Computed values

Compound, Symmetry, System, Theory, Remark, Sharvin conductance per unit area for current along the wire axis at room temperature [×10¹⁵ S/m²]
Al3Ti, I4/mmm, "free-standing 0.47 nm diameter [110] nanowire, D022 structure, 6 atoms per repeat, as Al4Ti2, in a competing spin state with moments of up to 0.91 μB that sum to 1.84 μB", PBEsol on rescaled r²SCAN geometries, not checked against measurements; partly reconstructed from the ideal cut; another spin state competes, 0.681